Calculated properties

With DFT-r2SCAN, we obtain for EuAuGe [P6̄m2, no. 187] (remark: doubtful) a density of states within about 0.2 eV of the Fermi energy of 1.518 states/eV per atom.
With MS1, we obtain for hexagonal Mg₃BN₃ (+0.75% biaxial strain parallel to (0001)) a strain energy of 0.756 meV per atom and a mean in-plane stress σ_∥ (positive = tensile) of 1.633 GPa.
With DFT-HSE06, we obtain for PbNb2O6 [C2/m] (-3% biaxial strain in the (001) plane) a softest optical mode frequency at q = 0 (negative if unstable) of 53.71 cm^-1.
With r2SCAN+SOC, we obtain for Zr2AgCu [P4/mmm] a density of states within about 0.2 eV of the Fermi energy of 1.007 states/eV per atom and an average v_F of 4.207 10⁵ m/s.